DFT results

At the r2SCAN+rVV10 level, the reaction SiH3(NiPr2) → SiH3* + NiPr2* (dissociative adsorption) on bare Cu(111) (0.88 nm² cell) shows a zero-point correction to the activation barrier (from the adsorbed state) of -0.06 eV, a zero-point correction to the transition-state energy (relative to the separated reactants) of -0.13 eV, a zero-point correction to the adsorption energy before reaction of -0.07 eV and a zero-point correction to the reaction energy (from the separated reactants to the product) of -0.15 eV. At the r2SCAN+rVV10 level, the band of the bend of CH bonded to two C and Pt (mixed with the C-C stretch of CH bonded to two C and Pt; the 4th highest in wavenumber of 6 such; one mode per cell) at the reacting site after the step Pt(MeCp)Me3 → C9H15Pt* + H* (Pt(MeCp)Me3 dissociates at a C-H bond of the ring's methyl) on Ir(111), with a quarter layer of O in fcc hollows (2×2) (computational cell 1.0 nm² in area) (remark: such values missed their lab check in r2SCAN+rVV10; the product may have lower forms) shows a harmonic wavenumber of 1036 cm-1. According to DFT (r2SCAN), a freestanding 1.19-nm-thick (111)-oriented thin film of Ag in Fm3̄m (thickness: 5 atomic layers, adsorbate: N (ordered, top side only), coverage: 6.9 atoms/nm²) (remark: not checked against measurements; magnetic here, unlike the bulk, perhaps spuriously; the adsorbed layer is unstable against desorbing as molecules) has an adsorption energy per N atom (against ½ N2, negative if bound, without zero-point energy) of 3.24 eV. At the DFT (r2SCAN) level, the 12 non-hydroxyl O atoms (those within 4 Å of the defect) at interstitial H (charge +1; as a hydroxyl; nearest metals Zn at 2.3 Å, In at 2.6 Å, In at 2.7 Å, In at 2.7 Å and In at 2.8 Å) in a-InZnO (In:Zn = 2:1) (remark: not checked against measurements; a learned potential made the glass; the structure isn't a minimum in HSE06; without the cell's charged background, about 0.2 eV higher per unit of positive charge) shows a mean initial-state O 1s binding-energy shift (relative to the same atoms without the defect) of 0.06 eV. At the r2SCAN+rVV10 with HSE06 band edges level, interstitial W in Al2SbAs in P-4m2 (an ordered alloy) (remark: a lower state may be missing) shows a zero phonon line (hole capture at charge 0) of 0.90 eV, a relaxation energy (hole capture at charge 0) of 0.10 eV and an emission width at 300 K (hole capture at charge 0) of 0.17 eV. According to DD-RSH-CAM, interstitial C in Al₈As₇Sb in F4̄3m (ordered alloy) (remark: a charge may not be stable; a lower state may be missing; this method missed its lab check) has a transition level above valence band (-1/-2) of 1.64 eV and a transition level below conduction band (-1/-2) of 0.14 eV. According to LAK with a full core hole on r2SCAN geometries, an O atom (neighbours Ga at 1.84 Å (which has 4 O), Ga at 1.90 Å (4 O), In at 2.14 Å (5 O); 2.1 Å from the defect) at an O vacancy (charge +2; the missing O was bonded to 1 In, 2 Ga and 1 Zn; nearest metals In at 1.9 Å, Ga at 2.2 Å, Zn at 2.2 Å, Ga at 2.3 Å and Zn at 2.9 Å) in a-InGaZnO (In:Ga:Zn = 2:1:1) (broadening width 1 eV, energies corrected to reproduce the experimental peak in ZnO) (remark: such values missed their lab check; a learned potential made the glass) has an onset of the O K-edge absorption (where the cross-section reaches 0.25 Mb) of 531.72 eV, a centroid of the O K-edge absorption (over 528 to 548 eV) of 538.73 eV, a peak energy of the O K-edge absorption (1st of 4 peaks) of 534.5 eV, a peak energy of the O K-edge absorption (2nd of 4 peaks) of 537.4 eV, a peak energy of the O K-edge absorption (3rd of 4 peaks) of 539.2 eV and a peak energy of the O K-edge absorption (4th of 4 peaks) of 542.7 eV. At the r2SCAN on r2SCAN+rVV10 geometries level, a t-ZrO₂ (101) slab in vacuum (P42/nmc, 6 cation layers) (indexed on a 3.6 × 3.6 × 5.2 Å cell, with 2 H2O taken up on each face, doped with 1 Si for Zr per 45 Å² cell, dopants in the second cation layer) (remark: not checked against measurements) shows a solution energy (taking up α-cristobalite and giving off monoclinic ZrO2) of 0.723 eV per Si. According to optB86b-vdW, a bilayer of BiTeI (Te-Bi-I from the bottom) on BiTeI (I-Bi-Te from the bottom) in AcB BcA stacking (sites lettered from the bottom, anions in capitals) (remark: not checked against measurements; sensitive to the choice of valence shells) has an energy relative to AcB CaB stacking of 130.32 meV per unit cell and an interlayer spacing between the facing atomic planes of 3.984 Å. At the DFT (PBEsol) level, the band of the rock of CH3 bonded to N (the 2nd highest in wavenumber of 4 such; one mode per cell) at the reacting site after the step SiMe3(NMe2) → SiMe3* + NMe2* on bare α-quartz SiO₂(0001), closed by siloxane bridges (computational cell 1.4 nm² in area) (remark: such values missed their lab check in r2SCAN+rVV10; the product may have lower forms) shows a harmonic wavenumber of 1113 cm-1. According to RPBE, one adsorbed Pt atom on an Nb(110) substrate (remark: the same calculation in r2SCAN+rVV10 missed its lab check on barriers) has a hopping diffusion barrier in the easiest direction of 0.523 eV. According to ωB97M-V/SMD//B3LYP-D4, cleavage of the Si–O bond in Si(CH₃)F₂-OSiH₃, a molecular model of low-k organosilicate glass, by the OH⁻ ion in water (associative attack at 1 molar etchant, with 3 more water molecules included explicitly) (remark: this method missed its lab check) has a Gibbs energy of the reactant complex relative to the separated reactants (25 °C) of 36.6 kJ/mol, a Gibbs energy of the first transition state relative to the separated reactants (Si-O forms and H transfer, 25 °C) of 39.9 kJ/mol, a Gibbs energy of the intermediate relative to the separated reactants (adduct, 25 °C) of -30.5 kJ/mol, a Gibbs energy of the second transition state relative to the separated reactants (Si-O breaks, 25 °C) of 20.6 kJ/mol and a Gibbs energy of the product complex relative to the separated reactants (25 °C) of -15.4 kJ/mol.